{"formula": "Fe5Ga", "sg": "C2/m", "xc": "optB88-vdW", "density of states within about 0.2 eV of the Fermi level [states/eV per atom]": 0.623, "spin polarisation near the Fermi level [%]": 3.05, "largest spin moment on one atom [μB]": 2.291}
{"formula": "Li2SrSiO4", "sg": "I-42m", "xc": "hybrid DFT (HSE06)", "calculated band gap [eV]": 7.0}
{"formula": "V2In", "sg": "I4/mmm", "xc": "vdW-DF3-opt1", "density of states within about 0.2 eV of the Fermi level [states/eV per atom]": 0.706, "mean Fermi velocity [10⁵ m/s]": 3.462}
{"formula": "Cs3RbC4N4", "sg": "Fmm2", "xc": "DFT (PBEsol)", "remark": "doubtful", "hole mass (harmonic mean over directions) [m_e]": 2.194}